Calculated properties

When neutral Si on the C site (next to 1 Ge and 3 Si) in trigonal GeSiC (P3m1) (24-atom cell) is calculated with DFT (PBEsol), the D(E) averaged from about 0.4 eV below to about 0.4 eV above E_F is 0.194 states/eV per atom.
We ran WC on Ta3Fe (Fm-3m) and found that its D(E) averaged from about 0.4 eV below to about 0.4 eV above E_F is 0.803 states/eV per atom.
When a neutral Sc vacancy defect (12-fold site) in monoclinic ScBAs2 (Cm) (36-atom cell) is calculated with DFT (PBE), the D(E) averaged from about 0.4 eV below to about 0.4 eV above E_F is 0.333 states/eV per atom.
When a neutral Ta-on-Nb antisite in Ta3Nb (Fm-3m) (32-atom cell) is calculated with DFT (PBEsol), the D(E) averaged from about 0.4 eV below to about 0.4 eV above E_F is 1.282 states/eV per atom.
We ran DFT (r2SCAN) on C incorporated on the N sublattice in θ-tantalum nitride (1 in 18) (remark: doubtful) and found that its D(E) averaged from about 0.4 eV below to about 0.4 eV above E_F is 0.128 states/eV per atom.
When hexagonal NbMoS2Se2 (P-6m2) is calculated with DFT (LDA) (remark: doubtful), the D(E) averaged from about 0.4 eV below to about 0.4 eV above E_F is 0.417 states/eV per atom.
When orthorhombic Hf3C2N (Immm) is calculated with DFT (PBE), the D(E) averaged from about 0.4 eV below to about 0.4 eV above E_F is 0.182 states/eV per atom, the directionally averaged bare plasma frequency is 5.701 eV, the (ρλ)_avg over directions is 13.57 10⁻¹⁶ Ω m² and the E_mix (ref. HfN and HfC, both Fm-3m) is -67.29 meV per atom.
We ran SCAN on Si incorporated on the P sublattice (next to 4 Nb and 2 Ta) in monoclinic ordered Ta0.5Nb0.5As0.25P0.75 (C2) (16.7% Si) (remark: doubtful) and found that its D(E) averaged from about 0.4 eV below to about 0.4 eV above E_F is 0.291 states/eV per atom.
When nickel is calculated with DFT (r2SCAN), the D(E) averaged from about 0.4 eV below to about 0.4 eV above E_F is 1.173 states/eV per atom, the spin polarisation near the Fermi level is -77.43 % and the largest local spin magnetic moment μ_spin is 0.835 μ_B. Experiment gives Ni (Fm-3m) an ordered moment of 0.6 μB (fcc, for Ni, 0 K, neutron diffraction).
When monoclinic PtAg2H2 (C2/m) is calculated with DFT (PBEsol), the D(E) averaged from about 0.4 eV below to about 0.4 eV above E_F is 0.165 states/eV per atom.
We ran DFT (PBEsol) on rhombohedral Sn2CGe (R3m) and found that its D(E) averaged from about 0.4 eV below to about 0.4 eV above E_F is 0.211 states/eV per atom.
When O substituting for N (next to 2 Hf and 4 Zr) in Hf4ZrN5 (I4/mmm) (10% O) is calculated with DFT (LDA), the D(E) averaged from about 0.4 eV below to about 0.4 eV above E_F is 0.313 states/eV per atom.
We ran DFT (PBE) on Cd incorporated on the In sublattice (next to 1 As and 3 Sb) in CuPt-ordered InAs0.5Sb0.5 (1 in 14) and found that its D(E) averaged from about 0.4 eV below to about 0.4 eV above E_F is 0.146 states/eV per atom.
When Hf incorporated on the Zr sublattice in tetragonal ZrV2 (I4_1/amd) (under -1.2% of biaxial strain in the (001) plane, 25% Hf) is calculated with DFT (LDA), the D(E) averaged from about 0.4 eV below to about 0.4 eV above E_F is 1.782 states/eV per atom.
We ran DFT (PBE) on 2H Cu3Al martensite and found that its D(E) averaged from about 0.4 eV below to about 0.4 eV above E_F is 0.317 states/eV per atom.
We ran DFT (LDA) on Sb incorporated on the Ge sublattice in tetragonal WGeSi (I4mm) (20% Sb) and found that its D(E) averaged from about 0.4 eV below to about 0.4 eV above E_F is 0.226 states/eV per atom.
We ran DFT (PBE) on S incorporated on the N sublattice in trigonal HfWCN (P3m1) (25% S) and found that its D(E) averaged from about 0.4 eV below to about 0.4 eV above E_F is 0.347 states/eV per atom.
We ran DFT (PBEsol) on tetragonal Ti2Co3Al3 (P-4m2) and found that its D(E) averaged from about 0.4 eV below to about 0.4 eV above E_F is 1.008 states/eV per atom.
We ran DFT (PBE) on tetragonal YCd4SbS2O2 (P4/mmm) and found that its D(E) averaged from about 0.4 eV below to about 0.4 eV above E_F is 0.160 states/eV per atom.
When a neutral In vacancy (12-fold site) in AuIn4 (I4/mmm) (25-atom cell) is calculated with DFT (PBEsol), the D(E) averaged from about 0.4 eV below to about 0.4 eV above E_F is 0.415 states/eV per atom.
We ran DFT (PBEsol) on tetragonal Zr2CN (P4/mmm) and found that its D(E) averaged from about 0.4 eV below to about 0.4 eV above E_F is 0.264 states/eV per atom.
We ran rev-vdW-DF2 on a neutral interstitial H atom in monoclinic Ta2PdS6 (C2/m) (27-atom cell) and found that its D(E) averaged from about 0.4 eV below to about 0.4 eV above E_F is 0.170 states/eV per atom.
We ran AM05 on a neutral C vacancy defect (site 1 of 4) in trigonal TaSi3C4 (P3m1) (32-atom cell) and found that its D(E) averaged from about 0.4 eV below to about 0.4 eV above E_F is 0.206 states/eV per atom.
When Ga incorporated on the Si sublattice (6-fold site) in monoclinic IrPtSi2 (P2_1/m) (12.5% Ga) is calculated with DFT (PBE), the D(E) averaged from about 0.4 eV below to about 0.4 eV above E_F is 0.189 states/eV per atom.
When a neutral La vacancy defect in rock-salt lanthanum arsenide (Fm-3m) (32-atom cell) is calculated with vdW-DF, the D(E) averaged from about 0.4 eV below to about 0.4 eV above E_F is 0.369 states/eV per atom.
When hexagonal Li2AgP (P6_3/mmc) is calculated with DFT (PBEsol), the D(E) averaged from about 0.4 eV below to about 0.4 eV above E_F is 0.068 states/eV per atom.
We ran TPSS on trigonal AlBNSb (P3m1) and found that its D(E) averaged from about 0.4 eV below to about 0.4 eV above E_F is 0.114 states/eV per atom.
We ran PW91 on Zn incorporated on the Al sublattice (site 3 of 4) in trigonal AgAl (P3m1) (25% Zn) and found that its D(E) averaged from about 0.4 eV below to about 0.4 eV above E_F is 0.315 states/eV per atom.
When Al substituting for Si (site 1 of 4) in Ca3LaSi8 (P-4m2) (12.5% Al) is calculated with revPBE, the D(E) averaged from about 0.4 eV below to about 0.4 eV above E_F is 0.298 states/eV per atom.
We ran rev-vdW-DF2 on a neutral W vacancy in NbWTe4 (P-6m2) (24-atom cell) and found that its D(E) averaged from about 0.4 eV below to about 0.4 eV above E_F is 0.727 states/eV per atom.
When RuIrBr6 (P-31m) is calculated with DFT (PBEsol), the D(E) averaged from about 0.4 eV below to about 0.4 eV above E_F is 0.390 states/eV per atom.
When rhombohedral HfNbCN (R3m) is calculated with DFT (PBE), the D(E) averaged from about 0.4 eV below to about 0.4 eV above E_F is 0.310 states/eV per atom.